First-principles data

When the gas-phase ligand-exchange TS for Co(CH2CHCH2)(CO)3 + TiCl4 → CoCl(CO)3 + Ti(CH2CHCH2)Cl3 (step 1 of 2 on the triplet surface) is calculated with ωB97X-D3(BJ), the separation of the titanium and carbon atoms between which the reaction forms a bond is 3.53 Å and the Mayer bond index of the Ti-C bond that the reaction creates is 0.06.
When the point defect I_Se in ordered Mg0.125Zn0.875Se in F-43m (ordered alloy, 16e site, CN = 4 (Zn), mean bond 2.47 Å, I at -1.22 eV and Se at -1.7 eV relative to their elemental phases, under the growth that favours the defect most) is calculated with r2SCAN with HSE06 band edges (remark: not converged with the cell's size; not checked against measurements), the defect formation energy ΔHD,q (q = +1, EF = EV) is -0.97 eV and the formation energy (EF = Eg/2) is 0.28 eV.
We ran r²SCAN on B diffusion along the coincidence interface of Ir(111) with Si-terminated 3C-SiC(111) (matched at 4:3 surface cells, rotated by 30°, SiC strained by 1.9% and 1.9%) (remark: this method missed its lab check; an idealized interface) and found that its B interstitial migration barrier along [-101] is 2.16 eV and its B interstitial migration barrier along [1-21] is 2.16 eV.
We ran r2SCAN+rVV10 on the band of the torsion of CH3 bonded to N (mixed with the skeletal bend at Hf bonded to three N and two O; skeletal bend at N bonded to two C and Hf; one mode per cell) at the reacting site after the step O-H* + HfCp(NMe2)3 → O-Hf(NMe2)3* + CpH on low-cristobalite SiO2(101) (single-silanol coverage: 4.9 nm⁻²) (simulation cell of 1.6 nm²) (remark: not checked against measurements; the product may have lower forms; less sure, as it couples to atoms that were held) and found that its surface-normal component of the infrared intensity per cell is 5.2 km/mol.